Calculated properties

Task: estimate the DFT (r2SCAN) result for GePdRuSi (#4).
Answer: lattice parameter along the a axis 4.793 angstrom, cell length b 4.764 angstrom, cell length c 4.896 angstrom, mass density 9.158 g/cm3, average nearest-neighbor distance 2.464 angstrom and β (conventional cell) 91.20 °